At the HISS level, an O vacancy with added S near the interface of amorphous Al2O3 on amorphous InGaZnO4 (0.2 Å into the amorphous InGaZnO4 from interface 1) (remark: one site in one model; shallow levels aren't counted; includes a wider rearrangement of the stack) shows a stable charge with the Fermi level at the VBM of amorphous InGaZnO4 of 4 e and a stable charge with the Fermi level at the CBM of amorphous InGaZnO4 of 0.00 e.

At the hybrid DFT (HSE06) level, oxygen interstitial near the heterointerface of an amorphous SiO2 film on amorphous InGaZnO4 (charge-dependent bonding (+1: 1 In + 1 O, -2: 3 In), 3.0 Å within a-InGaZnO4 from interface 2) (remark: one site in one model; shallow levels aren't counted; includes a wider rearrangement of the stack; its depth differs with its charge) shows a stable charge with the Fermi level at the VBM of amorphous InGaZnO4 of 1 e and a stable charge with the Fermi level at the CBM of amorphous InGaZnO4 of -2 e.